1. wurtzite GaN (space group P63mc), Li on Ga's site, charge -1, spin 1/2, about C3v symmetry, nucleus: Ga with 4 N at 1.95 to 1.96 Å, 2.97 Å from the atom with the most spin: hybrid DFT (HSE06) (remark: the isotropic part lacks core polarization) smallest-magnitude principal value of the ⁶⁹Ga hyperfine tensor -4.14 MHz, gallium-69 hyperfine parameter along the principal axis of second-strongest coupling -5.12 MHz, largest-magnitude principal value of the ⁶⁹Ga hyperfine tensor -5.12 MHz
2. a-SiO$_2$ (4.1 OH/nm²), reaction O-H* + RuO4 → O-RuO3(OH)* at a full inhibitor layer of CF3COOH (bound by CF3COOH + OH* → C2O2F3* + H2O; 3.4 per nm²), less one molecule per cell,, 1.45 nm² cell: rev-vdW-DF2//r2SCAN+rVV10 (remark: not checked against measurements; one patch of a glass that a learned potential made; the slab has a lower form) apparent barrier (transition state vs. separated reactants) 0.92 eV, ΔE‡ (from the adsorbed state) 1.29 eV, shift of the transition-state energy by the inhibitor, inhibited less uninhibited surface, each at its best site 0.21 eV, reaction energy before product desorption, relative to the separated reactants 0.79 eV